Calculated properties

MgSc2I6 [C2/m] by r2SCAN+rVV10 => sizes of spin moments (with spin-orbit coupling, Sc) 0.62 μB
tetragonal Ni15IrZn4 [#123] by r2SCAN meta-GGA => sizes of spin moments (with spin-orbit coupling, Ir) 0.67 μB, net spin moment (with spin-orbit coupling) 7.93 μB per formula unit